Simulation summary

Crystal  Method  Remark  Electronic contribution to the reaction energy [eV]  ΔG_rxn (200 °C, each gas at 1 bar) [eV]  ΔG_rxn (300 °C, each gas at 1 bar) [eV]  ΔG_rxn (400 °C, each gas at 1 bar) [eV]
reaction TiF4(g) + 3 SiH4(g) → TiSi2(s) + SiF4(g) + 6 H2(g)  rev-vdW-DF2  this method missed its lab check, putting depositions too far uphill  -1.53  -2.93  -3.19  -3.46